Calculated properties

DFT (r2SCAN) run on monoclinic HfO2 (P21/c), C on O's site next to a vacancy of O, on the O site with 4 Hf neighbours at a mean 2.20 Å and the O site with 3 Hf neighbours at a mean 2.08 Å, net spin 1 μB at charge +3 and 0 μB at charge +2, in a metastable form at charge +3 (remark: it has rearranged away from the named sites; one charge is never the lowest (negative U); this method missed its lab check) finished: transition level above valence band (+3/+2) = 1.25 eV, transition level below conduction band (+3/+2) = 3.33 eV
r2SCAN+rVV10 run on W(110), with half a layer of O in threefold hollows (2×1), reaction SiH3(NiPr2) → SiH3* + NiPr2* (dissociative adsorption), 1.13 nm² cell (remark: not checked against measurements) finished: adsorption energy before reaction (negative if bound) = -1.14 eV, reaction energy (from the separated reactants to the product) = -0.34 eV, reaction energy (from the separated reactants to the product, at the best site found) = -1.58 eV
hybrid DFT (HSE06) run on F_i near the a-HfO2/a-InGa3Zn2O8 interface, depth of 5.4 Å in amorphous InGa3Zn2O8 from interface 1, 1 Ga neighbor(s) in charge state +1, 2 Zn neighbor(s) in charge state -1 (remark: one site in one model; this method missed its lab check) finished: isotropic O-17 hyperfine coupling of the atom with the most spin (charge state 0) = -50.7 MHz
r2SCAN on r2SCAN+rVV10 geometries run on hydroxylated α-Al2O3(0001), with 15.3 bridging OH per nm², surface O atom (bonded to H and 2 Al, and to Al of the adsorbate; donating 2 H bonds to O; level with the adsorbate-free surface's top heavy atom; one of 2 alike) beside the adsorbed product of the step O-AlMe(OiPr)* + O3 → O-Al(OiPr)(OOOMe)* (earlier: AlMe2(OiPr) monomer binds at O-H and loses Me as CH4), coverage 0.73 per nm² (remark: the product may have lower forms) finished: Bader charge of O (ground state) = -1.54 e, Bader charge of O (with the core hole, counting its charge) = -0.95 e, range of the initial-state O 1s shifts over the like atoms (highest less lowest) = 0.16 eV
RPBE run on Si3N4 (P31c, #159), α-Si3N4-type structure finished: lattice constant a = 7.845 Å, lattice constant c = 5.686 Å [experiment: a = 7.748, c = 5.618 Å (α, 298 K)]
r2SCAN on HSE06 geometries run on ZnGaInO4 (P2/m, #10), Ga-site Os, Ga and Zn ordered in rows, charge 0, spin 3/2, about Cs symmetry, nucleus: In with 6 O at 2.14 to 2.24 Å, 3.63 Å from the atom with the most spin, mean of 2 alike finished: quadrupole coupling eQVzz/h of ¹¹⁵In = 159 MHz, net spin on the atom (in its Voronoi cell) = 0.003 electrons
HSE06 on r2SCAN+rVV10 geometries run on polar orthorhombic ZrO2 (space group 29) with cation-site La at 6.25% and compensating O vacancies on 1.56% of the O sublattice, in-plane lattice fixed to the polar phase's (001) plane at +1% biaxial strain, most stable orientation of this phase, one Zr30La2O63 special quasirandom structure (remark: not checked against measurements) finished: highest filled level relative to the polar Pca21 film's (aligned at the anions) = -0.01 eV, lowest empty level relative to the polar Pca21 film's (aligned at the anions) = 0.04 eV
DFT (r2SCAN) run on 2H-MoS2 (P63/mmc), N on S's site next to Ta on Mo's site, 2H polytype, at the measured lattice, charge -1, Cs symmetry, local vibrational mode: the 3rd highest of 3 finished: harmonic wavenumber = 533 cm-1, harmonic wavenumber (¹⁵N in place of ¹⁴N at the defect's N) = 516 cm-1
hybrid DFT (HSE06) run on ruthenium substituting for tungsten next to one hydrogen adatom in free-standing monolayer 2H-WSe2 (remark: the same atoms are lower as another defect; such sites, shapes and spins missed their lab check) finished: net spin moment (charge -1) = 0.0 μB, distance from the Ru atom to its nearest neighbour, Se (charge -1) = 2.39 Å, Bader charge of the Ru atom (charge -1) = 0.20 e, distance from the H atom to its nearest neighbour, Se (charge -1) = 1.50 Å, height of the H atom above the sheet's outer atomic plane (charge -1) = 1.13 Å, Bader charge of the H atom (charge -1) = -0.13 e
HISS run on C (Fd-3m, #227), substitutional Mg atom complexed with a substitutional Ge atom, μ_tot(q = 0) = 0 μB, μ_tot(q = -1) = 1 μB (remark: it has rearranged away from the named sites; such values missed their lab check) finished: relaxation energy (charge 0, from the geometry of charge -1) = 1.68 eV, Huang Rhys factor (charge 0, from the geometry of charge -1) = 22, effective phonon energy (charge 0, along the 0/-1 configuration coordinate) = 77 meV, relaxation energy (charge -1, from the geometry of charge 0) = 0.65 eV, Huang Rhys factor (charge -1, from the geometry of charge 0) = 9.5, effective phonon energy (charge -1, along the 0/-1 configuration coordinate) = 69 meV
PBEsol ΔSCF on r2SCAN+rVV10 geometries run on hexagonal La2O3(0001) hydroxylated to 10.0 OH groups/nm², C atom (bonded to H and 2 C, and to La of the surface) of intact adsorbed acetylacetone (enol), θ = 0.83 nm⁻² (remark: not checked against measurements; one of several forms of this termination; the surface is metastable, as it has a lower form; at best metastable, as a reacted form is lower; a bond of the surface opens; a little less sure, as it converged slowly) finished: core-level C 1s binding-energy shift (relative to C bonded to H and 2 C in gaseous Hacac) = -2.77 eV
DD-r2SCAN run on rutile SnO2 (P42/mnm), Hg on Sn's site, net spin 1 μB at charge -1 and 0 μB at charge -2 (remark: such values missed their lab check) finished: emission width at 0 K (hole capture at charge -2) = 0.45 eV
LAK on r2SCAN geometries run on gallium zinc oxide (amorphous, 5 Ga per 1 Zn), Ga atom (bonded to 5 O; 3.93 Å from the defect) at an O vacancy (charge +2; the missing O was bonded to 3 Ga; nearest metals Ga at 1.8 Å, Ga at 1.9 Å, Ga at 2.6 Å, Ga at 3.2 Å and Ga at 3.3 Å) (remark: such values missed their lab check; a learned potential made the glass; includes a lasting rearrangement of the glass) finished: quadrupole coupling C_Q of ⁷¹Ga = -17.7 MHz
r2SCAN+rVV10 run on free-standing (001) slab of polar orthorhombic (Pca21) HfO2 with 6 cation layers, polarization along c, 1×2 cell, OH⁻-capped positive face and H⁺-capped negative face with 2 of each per cell, 1 Ce replacing Hf per 52 Å² cell, dopants at the film center (remark: not checked against measurements; includes a lasting rearrangement of the host) finished: mean change on doping in the bond vectors of cation layer 1 (counted from the polarization's positive face) = 0.01 Å, mean change on doping in the bond vectors of cation layer 2 (counted from the polarization's positive face) = 0.02 Å, mean change on doping in the bond vectors of cation layer 3 (counted from the polarization's positive face) = 0.05 Å, mean change on doping in the bond vectors of cation layer 4 (counted from the polarization's positive face) = 0.19 Å, mean change on doping in the bond vectors of cation layer 5 (counted from the polarization's positive face) = 0.35 Å, mean change on doping in the bond vectors of cation layer 6 (counted from the polarization's positive face) = 0.27 Å
DFT (r2SCAN) run on amorphous 1:3:2 indium-gallium-zinc oxide, O atom (bonded to 2 Ga and 2 Zn; 3.22 Å from the defect) at an O vacancy holding one H (charge -1; as H on metal; the missing O was bonded to 2 Ga and 1 Zn; nearest metals Ga at 1.5 Å, Ga at 1.6 Å, Zn at 2.0 Å, Ga at 3.5 Å and Zn at 3.5 Å) (remark: such values missed their lab check; a learned potential made the glass; metals trap two of the electrons, and in HSE06 such forms are almost never as stable as charge +1) finished: quadrupole coupling C_Q of ¹⁷O = 2.27 MHz, field-gradient asymmetry η = 0.22
ωB97M-V//ωB97X-D3(BJ) run on gas-phase reaction Hf(CH3O)4 + HBr → Hf(CH3O)3Br + CH3OH (remark: this method missed its lab check on transition metals' reaction enthalpies) finished: reaction enthalpy at 298 K = -37.6 kJ/mol, Gibbs energy of reaction at 100 °C and 1 bar = -43.7 kJ/mol, Gibbs energy of reaction at 200 °C and 1 bar = -46.2 kJ/mol, Gibbs energy of reaction at 300 °C and 1 bar = -48.8 kJ/mol, Gibbs energy of reaction at 400 °C and 1 bar = -51.4 kJ/mol
hybrid DFT (HSE06) run on diamond cubic Si (Fd-3m), Se on Si's site next to a vacancy of Si, in its lowest form at each charge (remark: the spin is unsure) finished: transition level above valence band (+1/0) = 0.57 eV, pressure coefficient of the transition level's height above the valence band (+1/0) = 9 meV/GPa, pressure coefficient of the transition level's depth below the conduction band (+1/0) = -27 meV/GPa
a mean-field microkinetic model on r2SCAN+rVV10//rev-vdW-DF2 (worse than guessing on published processes) run on Ir-on-Ir(111) thermal ALD (Ir(hfac)(CO)2 → N2H4), doses: 10 Pa for 2 s then 100 Pa for 10 s, with 5 s purges, hfac: hexafluoroacetylacetonate (remark: this model missed its lab check; the model has no sink for the precursor's carbon, so any that stays limits growth) finished: lowest temperature of the ALD window (scanned from 50 to 400 °C) = 250 °C
rev-vdW-DF2 run on SiH2I* on CO-precovered Si-terminated t-MoSi2(112) (9.7 CO per nm²), periodic surface cell of 1.24 square nanometres (remark: the surface itself rearranges; an adsorbed state may be short-lived; the layer has a lower arrangement that the search missed; may include a further rebuilding of the surface) finished: shortest bond from adsorbate Si to surface Si = 2.39 Å, longest Si-H bond length within the adsorbate = 1.49 Å, Si-I bond length within the adsorbate = 2.46 Å
LAK on r2SCAN geometries run on indium gallium oxide (amorphous, 1 In per 2 Ga), O atom (neighbours Ga at 1.85 Å (which has 4 O), Ga at 1.86 Å (5 O), In at 2.20 Å (4 O); 3.64 Å from the defect) at an O vacancy holding one H (charge 0; as H on metal; the missing O was bonded to 1 In and 3 Ga; nearest metals Ga at 1.4 Å, Ga at 2.2 Å, In at 2.3 Å, Ga at 2.7 Å and Ga at 3.3 Å) (remark: not checked against measurements; a learned potential made the glass; it may ionize in a larger cell; this form is never the stable one in HSE06) finished: isotropic ¹⁷O hyperfine coupling = -74.0 MHz, principal ¹⁷O hyperfine value (smallest in size) = -67.9 MHz, principal ¹⁷O hyperfine value (middle in size) = -68.0 MHz, principal ¹⁷O hyperfine value (largest in size) = -86.2 MHz
r2SCAN+rVV10 run on free-standing Hf0.5Zr0.5O2 slab (parent phase: monoclinic P21/c, orientation: (001), cation layers: 6), Hf and Zr in alternate planes, 2×1 cell, bare, doped with 2 La for Hf and 1 O vacancy per 53 Å² cell, dopants in the middle layers (remark: not checked against measurements; its sign can depend on which middle layer the dopants took) finished: change on doping in the vacuum-level step (face with the higher vacuum level before doping minus face with the lower vacuum level before doping) = -0.24 eV
harmonic transition-state theory on RPBE//rev-vdW-DF2 run on reaction Rh(acac)3* → Rh(CH3C(O)CHC(CH2)O)(acac)2* + H* on Rh(111) predosed with 11.4 Al per nm², 1.57 nm² cell, acac: acetylacetonate (remark: the surface itself rearranges; the layer has a lower arrangement that the search missed; the search may have missed a lower arrangement of the layer; may be too fast, as any rise to the separated fragments isn't counted) finished: log10 of the forward rate constant in s⁻¹ (200 °C) = 4.1, log10 of the forward rate constant in s⁻¹ (300 °C) = 5.6, log10 of the forward rate constant in s⁻¹ (400 °C) = 6.6
transition-state theory on rev-vdW-DF2//r2SCAN+rVV10 run on clean GaAs(001)-c(4×4)α, reaction Si2H6(g) → SiH3* + SiH3* (dissociative adsorption; SiH3 goes to the Ga atom and SiH3 to the As atom) at the two atoms of one dimer (bare Ga and bare As), the dimer is the middle one of its block, 1.28 nm² cell (remark: r2SCAN+rVV10 missed its lab check on barriers) finished: log10 of the rate of crossing the barrier in s⁻¹ (from the gas at 1 Torr, per free site, 400 °C) = -3.5, log10 of the rate of crossing the barrier in s⁻¹ (from the gas at 1 Torr, per free site, 550 °C) = -2.4, log10 of the rate of crossing the barrier in s⁻¹ (from the gas at 1 Torr, per free site, 700 °C) = -1.7, log10 of the rate constant of crossing the barrier in s⁻¹ (from the adsorbed state, 400 °C) = 4.5, log10 of the rate constant of crossing the barrier in s⁻¹ (from the adsorbed state, 550 °C) = 6.0, log10 of the rate constant of crossing the barrier in s⁻¹ (from the adsorbed state, 700 °C) = 7.0
DFT (r2SCAN) run on La- and Mo-codoped o-ZrO2 (Pca2₁), La at 12.5% and Mo at 6.25% of the cation sublattice, zero external stress, single Zr26La4Mo2O64 SQS cell, concerted ferroelectric switching via tetragonal geometry (remark: not checked against measurements; the tetragonal structure is distorted) finished: energy of the reversed state relative to the start, with the dopants left in place = -16.3 meV per formula unit, spontaneous polarization (half the charge switched along c) = 33.7 μC/cm²